First-principles data

Ge3 N8 Si3 (R3), ε_biax = +1.5% in the (0001) plane, all other strains zero by DFT-PBEsol → lowest optical phonon at the zone centre (negative if imaginary) 172.8 cm⁻¹, mean electronic relative permittivity 5.293, long-wavelength refractive index (mean over directions) 2.301, birefringence (extraordinary less ordinary index) -0.006
In1 La1 Pd1 (P-6m2) by DFT-PBEsol → lowest optical phonon at the zone centre (negative if imaginary) 78.21 cm⁻¹
In2 Ir3 Sr1 (P6/mmm) by DFT-PBEsol → lowest optical phonon at the zone centre (negative if imaginary) -110.9 cm⁻¹
Fe4 Ga1 Sc5 (P4/mmm) by PET-OMat-S (machine-learned potential) → lowest optical phonon at the zone centre (negative if imaginary) 48.73 cm⁻¹
LiHg2AlSe4 (I-42m) by PET-OMat-S (machine-learned potential) → lowest optical phonon at the zone centre (negative if imaginary) 26.78 cm⁻¹
Ag1 Cu2 Pt1 (Pmm2) by SevenNet-0 (machine-learned potential) → lowest optical phonon at the zone centre (negative if imaginary) 49.72 cm⁻¹
Bi2 Mg1 Pb1 (P4/mmm) by PET-OMat-S (machine-learned potential) → lowest optical phonon at the zone centre (negative if imaginary) 19.89 cm⁻¹
Ca3 Cr2 O7 (I4/mmm) by CHGNet 0.3.0 (machine-learned potential) (remark: not the ground state) → lowest optical phonon at the zone centre (negative if imaginary) -157.2 cm⁻¹
Au1 Fe2 Ta3 (P4/mmm) by DFT-PBEsol → lowest optical phonon at the zone centre (negative if imaginary) 68.07 cm⁻¹
Cu4 Rh1 Sc5 (P4/mmm) by PET-OMAD-S (machine-learned potential) → lowest optical phonon at the zone centre (negative if imaginary) 61.36 cm⁻¹
Ag1 Tl5 (I4/mcm) by DFT-PBEsol → lowest optical phonon at the zone centre (negative if imaginary) 18.39 cm⁻¹
Hf1 S2 Se2 Sn1 (C2/m) by rVV10 → lowest optical phonon at the zone centre (negative if imaginary) 30.23 cm⁻¹
C10H4F3NO2S (P21/c), at a pressure of 2 GPa by rVV10 → lowest optical phonon at the zone centre (negative if imaginary) 20.50 cm⁻¹
C2 N2 S3 (Pnma) by rVV10 → lowest optical phonon at the zone centre (negative if imaginary) 40.26 cm⁻¹
Hf2 Ni3 Pt3 (Pmmm) by MACE-MPA-0 (machine-learned potential) → lowest optical phonon at the zone centre (negative if imaginary) 88.08 cm⁻¹
Co1 Fe3 Nb2 (R-3m) by MACE-MPA-0 (machine-learned potential) → lowest optical phonon at the zone centre (negative if imaginary) 106.3 cm⁻¹